Simulation summary

Al2Ga4O9 [#12], carriers: electrons; HSE06 with spin-orbit coupling where it matters, at 300 K; electron density-of-states effective mass (HSE06) 0.36 mₑ
Ba2Mo2O5F8 [#1]; r2SCAN meta-GGA; heat of formation -2.90 eV atom⁻¹
Al5Mg3BiTe9 [#1]; r2SCAN+rVV10; cell volume per atom 32.3 A^3/atom
Mo2MnSi2 [P4/mbm], (201) surface; r2SCAN meta-GGA; electron work function 4.78 eV
Ti2Bi2NaKO8 [#4]; HSE06 hybrid DFT; computed bandgap 3.92 eV
GaTl2Cl9 [#20]; r2SCAN meta-GGA; heat of formation -1.01 eV atom⁻¹
Hg3B2F12 [#173]; HSE06+D3; computed Eg^dir 4.09 eV; computed SOC-corrected band gap 3.63 eV; ρ 6.09 g/cm3; signed distance to the hull of all other phases (positive above) 6 meV per atom
TaWMoAl [Pmmm], (001) surface; r2SCAN meta-GGA; surface energy γ 3.01 J m⁻²